First-principles data

Task: estimate the CCSD(T)//ωB97X-D3(BJ) result for gaseous OEt (name: ethoxyl radical) (remark: not checked against measurements).
Answer: vertical detachment energy of the anion 1.83 eV

Q: What does r2SCAN+rVV10 give for wz-GaN with a cation-site Dy concentration of 4.17% (unstressed, disorder represented by a single Ga46Dy2N48 quasirandom cell)?
A: The unit-cell volume per cation site is 23.09 Å^3, the axial ratio c/a is 1.624 and the internal parameter u averaged over the cell is 0.3775.

Q: What does r2SCAN ΔSCF on r2SCAN+rVV10 geometries give for an N atom (bonded to 2 H and C, and to Mo of the surface) of intact adsorbed BuNH2 on (110) surface of molybdenum with a 2×1 superstructure of oxygen in threefold hollows at half-monolayer coverage (at a coverage of 0.89/nm²) (remark: not checked against measurements)?
A: The core-level N 1s binding-energy shift (relative to N bonded to 2 H and C in gaseous BuNH2, after adding the adsorbate-free surface's work function) is 0.22 eV, the initial-state part of the N 1s shift (relative to N bonded to 2 H and C in gaseous BuNH2, after adding the adsorbate-free surface's work function) is 3.02 eV and the final-state (screening) part of the N 1s shift (relative to N bonded to 2 H and C in gaseous BuNH2, after adding the adsorbate-free surface's work function) is -2.80 eV.

Q: What does HSE06+D3(BJ)//r2SCAN+rVV10 give for a single Rh adatom on α-cristobalite SiO2(101) with 4.9 Cl per nm² (unreacted with the surface) (remark: the same calculation in r2SCAN+rVV10 missed its lab check; rests on an intact structure that is metastable against reacting with the surface)?
A: The adatom binding energy Eb, free-atom reference (positive = bound) is 1.23 eV.